1. BeZnTe2(0 1 0) [Cm], 8.2 Å film: HISS theoretical electronic band gap 3.01 eV
2. W2S2SeTe [Cm], 2D sheet, 1 layer: N12-SX theoretical electronic band gap 2.06 eV
3. ScHf2Zr4(10-11) [R-3m], 8.2 Å film: PBEsol theoretical electronic band gap 0.00 eV
4. Zr5RuFe4 [P4/mmm], (110) surface, 8.9 Å film: r2SCAN theoretical electronic band gap 0.00 eV
5. Pb4SnSe5(1 0 0) [C2/m], 12.4 Å film: HISS+SOC theoretical electronic band gap 1.04 eV
6. CdS(11-20) [R3m], 4.1 Å film: HSEsol theoretical electronic band gap 3.15 eV [measured: bulk CdS (wurtzite, P63mc): band gap 2.42 eV (at Γ)]
7. Sc2InN, slab cut parallel to the (10-10) plane, about 14 Å thick (on the ordered crystal's own axes), with Ga for the outermost In: HISS theoretical electronic band gap 0.00 eV
8. PtNi2Cu3(11-20) [P-6m2], 3.9 Å film: HISS theoretical electronic band gap 0.00 eV
9. RhPtGe2(0 1 0) [Pmn2_1], 5.5 Å film: HSE06 theoretical electronic band gap 0.00 eV
10. PdNi2Zn3(1 1 0) [P4/mmm], 5.9 Å film: HSE06 theoretical electronic band gap 0.00 eV
11. WNiGe [Pnma]: LDA theoretical electronic band gap 0.00 eV
12. Rh4NiIn5 [P4/mmm]: HSE06 theoretical electronic band gap 0.00 eV